{"formula": "ErMn3Fe3Sn6", "sg": "P6mm", "xc": "r2SCAN", "remark": "4f moments left out", "magnetic moment [Bohr magnetons per atom]": 0.00}
{"formula": "Hf2W3Re2", "sg": "I4/mmm", "case": "spin-orbit: if heavy", "xc": "Eliashberg theory (on r²SCAN's linear response, with PBEsol's spin-orbit correction)", "Tc (isotropic Migdal–Eliashberg) [K]": 0.0, "anisotropic Eliashberg Tc (r2SCAN, with any spin-orbit correction) [K]": 0.0, "electron-phonon coupling constant": 0.19, "α²F-weighted log-average phonon energy from r2SCAN, including any correction for SOC [meV]": 16.8, "γ (r2SCAN, with SOC correction if any) [mJ/(mol K²)]": 7.19, "r2SCAN λ⟨ω²⟩ with spin-orbit correction where applied [meV²]": 65}
{"formula": "PbBaSi₂O₆", "sg": "P2₁, No. 4", "xc": "r2SCAN", "ε(0)": 9.7}
{"formula": "ZrAl4C4", "sg": "P-3m1", "xc": "r2SCAN", "root-mean-square Fermi speed ⟨v_F²⟩^(1/2) [10⁵ m/s]": 1.82, "plasma frequency along the a axis [eV]": 0.84, "ωp,b [eV]": 0.84, "ħω_p,c [eV]": 0.40}